Calculations on MnCrCaP₂ (I-4m2) with RPA@PBEsol (remark: doubtful: it includes the strain energy of another functional's geometry) yield an enthalpy of formation of -0.71 eV/atom. With PBEsol, we obtain for GaAlS₃ (Cc) an enthalpy of formation of -0.88 eV/atom. With r²SCAN, we obtain for ZnBeGe₂As₄ (I-4) an enthalpy of formation of -0.23 eV/atom. Calculations on Hf₂SrBa₃Se₆S₂ (C2) with MACE-MPA-0 (machine-learned potential) yield an enthalpy of formation of -1.76 eV/atom. Calculations on Ru₅CoTa₂ (I4/mmm) with RPA@r2SCAN yield an enthalpy of formation of -0.17 eV/atom. With r²SCAN, we obtain for Hf2AsP (R3m) an enthalpy of formation of -1.30 eV/atom. With LDA, we obtain for Cu₂Ir (P-62m) (remark: doubtful: it includes the strain energy of another functional's geometry) an enthalpy of formation of 0.27 eV/atom. Calculations on BiZr₄As₃Se₄ (Cm) with OFR2 (remark: doubtful: it includes the strain energy of another functional's geometry) yield an enthalpy of formation of -1.13 eV/atom. Calculations on HfMgN₂ (R-3m) with HSE06 (remark: doubtful: it includes the strain energy of another functional's geometry) yield an enthalpy of formation of -1.61 eV/atom. Calculations on Y2Se3 (R-3c) with SOGGA yield an enthalpy of formation of -1.81 eV/atom. Calculations on PbSnBa₂O₆ (C2/m) with LDA yield an enthalpy of formation of -2.42 eV/atom. Calculations on AlCo₇ (Fm-3m) with SCAN (remark: doubtful: it includes the strain energy of another functional's geometry) yield an enthalpy of formation of -0.17 eV/atom. Calculations on SnAl₂CdO₆ (P-3m1) with r2SCAN+rVV10 (remark: doubtful: it includes the strain energy of another functional's geometry) yield an enthalpy of formation of -2.34 eV/atom. Calculations on Hg₂Na₂TeSe (C2/m) with PBEsol yield an enthalpy of formation of -0.49 eV/atom. Calculations on AuAgRh₂Hf₈ (I4/mmm) with r²SCAN yield an enthalpy of formation of -0.47 eV/atom. Calculations on TaTi₂LuO₈ (I-4m2) with PBEsol yield an enthalpy of formation of -3.07 eV/atom. Calculations on CdSb₂PbO₆ (R3) with LDA yield an enthalpy of formation of -1.20 eV/atom. Calculations on Mn₆Co₃MgO₁₆ (P3m1) with PBEsol (remark: not the ground state) yield an enthalpy of formation of -1.58 eV/atom. With vdW-DF2, we obtain for AlTlO₂ (P6₃/mmc) an enthalpy of formation of -2.12 eV/atom. With MACE-MPA-0 (machine-learned potential), we obtain for Cu3Ir4Ge2 (P-3m1) an enthalpy of formation of -0.04 eV/atom. Calculations on Bi₂TaHf₃P₂ (P3m1) with SCAN+rVV10 yield an enthalpy of formation of -0.72 eV/atom. With HSE06, we obtain for Ti2HfGa5 (I4mm) (remark: doubtful: it includes the strain energy of another functional's geometry) an enthalpy of formation of -0.36 eV/atom. With r²SCAN, we obtain for Sr2PdAg (P4/mmm) an enthalpy of formation of -0.40 eV/atom. With r²SCAN, we obtain for Zr3NbPd8 (C2/m) an enthalpy of formation of -0.70 eV/atom.